compound; method; remark; log10 K_assoc at T = 25 °C
binding of F⁻ to [TiF5(H2O)]²⁻ in water to give [TiF6]³⁻ and H2O; r2SCAN-D4/SMD//B3LYP-D4 with 12 explicit outer waters; "the same calculation in ωB97M-V/SMD missed its lab check; the method's mean absolute error on like measurements is 1.9 log units"; -1.7